Calculations on Ba substituting for Hf complexed with a H interstitial in monoclinic hafnium oxide (P2₁/c, monoclinic) (-3 charge state, on the oxygen site with 3 hafnium neighbors between 2.04 and 2.14 Å) with DFT-r2SCAN (remark: such values missed their lab check) yield an initial-state O 1s BE shift vs. pristine bulk (one atom, 1.3 Å from defect center) of -1.66 eV, an initial-state O 1s BE shift vs. pristine bulk (one atom, 2.7 Å from defect center) of -1.10 eV, an initial-state O 1s BE shift vs. pristine bulk (one atom, 2.8 Å from defect center) of -0.44 eV, an initial-state O 1s core-level binding-energy shift relative to the perfect crystal (single atom 2.9 Å from the defect center, lower value of the 2 inequivalent sites at that distance) of -0.68 eV, an initial-state O 1s core-level binding energy shift relative to the pristine crystal for an atom 2.9 Å from the defect center (higher value of 2 inequivalent site types at that distance) of -0.54 eV and an initial-state O 1s BE shift vs. pristine bulk (one atom, 3.0 Å from defect center) of -1.22 eV.